Simulation summary

Task: estimate the PW91 result for carborundum (No. 156) (remark: doubtful: it includes the strain energy of another functional's geometry).
Answer: energy relative to the P63mc structure 0.97 meV/atom